Computed values

crystal & space group & case & functional & Cu interstitial migration barrier (MLIP) [eV] \\
\hline
C1 N3 Ta4 & P6_3/mmc & ion: Cu, by: interstitial & the learned potential PET-MAD (on structures that it relaxed and DFT didn't) & 3.34 \\
C1 Ta1 & P6_3/mmc & ion: Cu, by: interstitial, directions: 1 & a learned potential (on structures that it relaxed and DFT didn't) & 1.84 \\